Simulation summary

the gas-phase addition W((CH₃)₃CN)2(N(CH₃)₂)2 + N₂H₄ → W((CH₃)₃CNH)((CH₃)₃CN)(N(CH₃)₂)2(NH₂NH) was studied in ωB97X-D3(BJ), where its Hirshfeld atomic charge on tungsten in reactant 1 equals 0.65 e, its internuclear distance of the reacting H–N bond in the second reactant equals 1.02 Å and its H-N Mayer BO (reacting bond, reactant 2) equals 0.99.

the gas-phase addition reaction of WOF₄ with HCOOH giving W(HCOO)(OH)F₄ was studied in ωB97X-D3(BJ), where its Hirshfeld atomic charge on tungsten in reactant 1 equals 1.01 e, its internuclear distance of the reacting H–O bond in the second reactant equals 0.97 Å and its H-O Mayer BO (reacting bond, reactant 2) equals 0.95.